crystal	space group	system	theory	remark	result
4H-SiC	No. 186	B_Si–V_C complex, 4H polytype, charge -1, C1 symmetry, local vibrational mode: the 2nd highest of 2, mostly of atoms other than the defect's B, in a phonon gap	r2SCAN meta-GGA	its lab check passed, but had no case like this	¹¹B→¹⁰B isotope shift of the harmonic frequency for the defect's B atom 1.4 1/cm
baddeleyite-type HfO2	-	C_O–Zr_Hf complex, charge +4, at a 3-fold site of O, C1 symmetry, local vibrational mode: the 2nd highest of 3, mainly a stretch of O-C	r2SCAN meta-GGA	its lab check passed, but had no case like this	¹²C→¹³C isotope shift of the harmonic frequency for the defect's C atom -30.8 1/cm; ¹⁶O → ¹⁸O isotope shift of the harmonic frequency for an O atom 1.32 Å from the defect C atom -17.6 1/cm
Si	-	B_Si–O_i complex, charge -1, C1 but nearly Cs symmetry, local vibrational mode: the 4th highest of 5	r2SCAN meta-GGA	-	¹¹B→¹⁰B isotope shift of the harmonic frequency for the defect's B atom 2.6 1/cm
zinc-blende SiGe	F-43m	interstitial C, an ordered alloy, charge +1, C2v symmetry, local vibrational mode: the 2nd highest of 4, mainly a stretch of Ge-C	r2SCAN meta-GGA	-	¹²C→¹³C isotope shift of the harmonic frequency for the defect's C atom -25.0 1/cm
β-Si3N4	-	Si_N–Ti_Si complex, charge +3, Cs symmetry, local vibrational mode: the highest of 4, mainly a stretch of N-Si	r2SCAN meta-GGA	may lie within the host's longitudinal optical band	harmonic vibrational frequency shift on substituting ³⁰Si for the defect's ²⁸Si -4.3 1/cm
β-Ga2O3	-	C_O–H_i complex, charge -1, at a 3-fold site of O, Cs symmetry, local vibrational mode: the 3rd highest of 4, a bend or wag of H across its bond to C	r2SCAN meta-GGA	-	¹²C→¹³C isotope shift of the harmonic frequency for the defect's C atom -3.4 1/cm
GaN	-	O_N–H_i complex, charge 0, Cs symmetry, local vibrational mode: the 2nd highest of 4	r2SCAN meta-GGA	-	H→D isotope shift of the defect's harmonic vibrational frequency -351.1 1/cm; harmonic isotopic frequency ratio ω_H/ωD (D substituted for the H atom of the defect) 1.373; change in harmonic vibrational frequency upon ¹⁸O labeling of the ¹⁶O atom of the defect -2.3 1/cm
α-quartz SiO2	-	C_Si–Hf_Si complex, charge 0, C1 symmetry, local vibrational mode: the 3rd highest of 5, in a phonon gap	r2SCAN meta-GGA	its lab check passed, but had no case like this; the structure may be metastable in r2SCAN	¹²C→¹³C isotope shift of the harmonic frequency for the defect's C atom -14.5 1/cm
α-Al2O3	R-3c	C on Al's site next to interstitial H, charge 0, C3 symmetry, local vibrational mode: the 4th highest of 4, 2-fold degenerate	r2SCAN meta-GGA	its lab check passed, but had no case like this	¹²C→¹³C isotope shift of the harmonic frequency for the defect's C atom -21.9 1/cm
bixbyite In2O3	-	C_O–H_i complex, charge +1, C1 symmetry, local vibrational mode: the 2nd highest of 6, a bend or wag of H across its bond to C	r2SCAN meta-GGA	-	H→D isotope shift of the defect's harmonic vibrational frequency -306.7 1/cm; harmonic isotopic frequency ratio ω_H/ωD (D substituted for the H atom of the defect) 1.325; ¹²C→¹³C isotope shift of the harmonic frequency for the defect's C atom -3.8 1/cm; ¹⁶O → ¹⁸O isotope shift of the harmonic frequency for an O atom 1.49 Å from the defect C atom -3.3 1/cm
Ge	-	O_i defect, at the measured lattice, charge 0, C1 but nearly C2 symmetry, local vibrational mode: the 2nd highest of 2	r2SCAN meta-GGA	-	change in harmonic vibrational frequency upon ¹⁸O labeling of the ¹⁶O atom of the defect -12.9 1/cm
zinc-blende InP	F-43m	P on In's site next to Si on In's site, charge +1, Cs symmetry, local vibrational mode: the 3rd highest of 10 found about its light atoms	r2SCAN meta-GGA	the defect has a further local mode, which wasn't calculated; further local modes may be missing	harmonic vibrational frequency shift on substituting ³⁰Si for the defect's ²⁸Si -7.3 1/cm